amorphous InGaZnO4 (cooled at 270 K/ps), O atom (bonded to 3 In and 1 Zn; 3.75 Å from the defect) at interstitial H (charge -1; as a hydroxyl; nearest metals Zn at 2.6 Å, Zn at 2.7 Å, Zn at 2.8 Å, In at 2.9 Å and In at 3.3 Å); DFT (r2SCAN) (remark: not checked against measurements; a learned potential made the glass; metals trap two of the electrons, and in HSE06 such forms are almost never as stable as charge +1; includes a lasting rearrangement of the glass; without the cell's charged background, about 0.2 eV higher per unit of positive charge; with the core hole its sign may differ); initial-state O 1s binding-energy shift (relative to its element's mean in the defect-free film) -0.19 eV; initial-state O 1s binding-energy shift (relative to the same atom without the defect) -0.02 eV